Computed values

We ran DFT (PBEsol) on Ni3Cu (space group C2/m) and found that its magnetic moment per atom is 0.40 μB/atom.

When a (110) film of PtFe (approximately 8 Å thick, with Co on the outermost Fe sites) is calculated with DFT (PBEsol), the workfunction is 5.07 eV.

We ran r2SCAN+rVV10 on the (001) surface of Co2Cu (space group P2/m) (12.1 Å film) and found that its magnetic moment per atom is 1.23 μB/atom.

When Ca2Sc2CP2 (space group P-6m2) is calculated with r2SCAN meta-GGA, the unit-cell parameter a is 3.936 Å and the c lattice constant is 11.59 Å.

When CuPt-ordered InGaSb2 is calculated with DFT (PBEsol), the unit-cell parameter a is 4.468 Å, the c lattice constant is 21.94 Å, the D_calc is 5.623 g/cm^3, the average nearest-neighbor distance is 2.695 Å and the shortest interatomic distance is 2.647 Å.

When neutral Sr(i) in SrPd2AsP (space group I4mm) (25-atom supercell, referenced to the pure elements) is calculated with vdW-DF-cx (remark: doubtful: it includes the strain energy of another functional's geometry), the E_form is 2.94 eV.

When Pb substituting for Ag in AgAl4 (space group P-6m2) (16.7% Pb) is calculated with DFT (PBEsol), the density of electronic states g(E) within roughly 0.4 eV on either side of the Fermi level is 0.375 states/eV per atom.

When PtPdGe (space group P-62m) is calculated with MS2 (remark: doubtful: it includes the strain energy of another functional's geometry), the formation energy is -0.55 eV atom⁻¹.

When Ag substituting for In in D019 Ti3In (space group P63/mmc) (1 in 6) is calculated with DFT-LDA (remark: doubtful: it includes the strain energy of another functional's geometry), the substitution energy is 1.13 eV.

When Zr(Hf) (next to 6 N) in Hf3CN2 (space group P-3m1) (16.7% Zr doping, in-plane biaxial strain of +0.8%, (0001) orientation (pseudocubic {111})) is calculated with DFT (PBE), the unit-cell parameter a is 3.274 Å, the c lattice constant is 7.902 Å, the mean dopant-site bond length (CN = 6) is 2.307 Å and the change in average atomic volume is 0.251 %.

We ran HSE06@PBE on the (10-10) surface of wurtzite AlAs (space group P63mc) (17.4 Å film) and found that its E_vac − E_VBM is 5.73 eV. In the lab, AlAs (F-43m) shows an ionisation energy of 6 eV.

We ran DFT (PBE) on calcite-type TiBO3 and found that its formation energy is -2.60 eV atom⁻¹.

When the (0001) surface of beta-Si3N4 (space group P63/m) (7.3 Å film) is calculated with HSEsol, the E_vac − E_VBM is 6.68 eV.

We ran PBE0@PBE on the (110) surface of GeSiO4 (space group C2221) (14.9 Å film) and found that its E_vac − E_VBM is 9.98 eV.

When the (100) surface of LiMnPO4 (space group I-4) (4.8 Å film) is calculated with DFT (PBEsol), the electron affinity (EA) is 2.35 eV.

We ran r2SCAN+D3(BJ) on HfPt2S6 (space group P-31m) and found that its theoretical minimum direct energy gap is 1.412 eV.